1. Pt (111), bare, reaction [C2H3O2]* + HfCl4 → Cl* + [C2H3O2]HfCl3* at a full inhibitor layer of acetic acid (bound by AcOH → C2H3O2* + ½ H2; 7.2 per nm²), 1.67 nm² cell, gas at 10 Pa: transition-state theory on r2SCAN+rVV10 (remark: not checked against measurements; an inhibitor lifts off the surface, over an unknown barrier; an unconfirmed saddle; includes a rearrangement of the surface; the product can fall back, so it assumes a further step that takes 1 s; with estimated vibrations) log10(r_net / s⁻¹) per site at 150 °C, competing reactions neglected 4.1, log10(r_net / s⁻¹) per site at 250 °C, competing reactions neglected 2.2, log10(r_net / s⁻¹) per site at 350 °C, competing reactions neglected -0.1
2. a-SiO₂ (4.1 OH/nm²), reaction Ru(dmbd)(CO)3 → Ru(dmbd)(CO)2* + CO (Ru(dmbd)(CO)3 = tricarbonyl(2,3-dimethylbutadiene)ruthenium) at a full inhibitor layer of butylphosphonic acid (bound by BuPO3H2 + OH* → PC4H10O3* + H2O; 3.4 per nm²), less one molecule per cell,, 1.45 nm² cell, gas at 10 Pa: transition-state theory on optB88-vdW//r2SCAN+rVV10 (remark: not checked against measurements; a spectator ligand has slipped on or left its metal; from a constrained structure, not a true saddle; one patch of a glass that a learned potential made; the constraint may raise the top; the slab has a lower form; the true top may be higher; with estimated vibrations) log10(r_net / s⁻¹) per site at 150 °C, competing reactions neglected -22.9, log10(r_net / s⁻¹) per site at 250 °C, competing reactions neglected -18.7, log10(r_net / s⁻¹) per site at 350 °C, competing reactions neglected -15.8